| Crystal | Symmetry | Theory | Lattice contribution to the thermal conductivity at 300 K, maximized over direction (Boltzmann equation, r2SCAN functional) [W/(m·K)] |
|---|---|---|---|
| CdI2-type zirconium(IV) selenide | - | r2SCAN+rVV10 | 11.01 |
| Ca2ZnP2 | Cmc21 | r2SCAN+rVV10 | 4.50 |